compound & symmetry & case & theory & result \\
\hline
Heusler SnPd$_{2}$Hf & Fm$\bar{3}$m & +0.8% biaxial strain parallel to (001) & r²SCAN & density of states within about 0.2 eV of the Fermi energy 0.373 states/eV per atom; mean Fermi velocity ⟨v$_{F}$⟩ 5.548 10⁵ m/s; strain energy E$_{s}$ -0.330 meV atom⁻¹; mean in-plane stress (negative in compression) -0.248 GPa \\
Ge3SeS5 & R3 & on the lattice of Pt3SeS5 & r²SCAN+D3(BJ) & lowest optical-branch frequency at the BZ center (negative for an imaginary mode) 103.5 1/cm \\
trigonal Re$_{2}$CaO$_{8}$ & P$\bar{3}$m1 & - & rVV10 & elastic stiffness c13 17.06 GPa; elastic stiffness c33 17.28 GPa; elastic stiffness c44 24.25 GPa; Poisson's ratio from the Hill-averaged bulk and shear moduli 0.236 \\
B2 ZnLu & Pm$\bar{3}$m & - & LDA+U & calculated bandgap 0.00 eV \\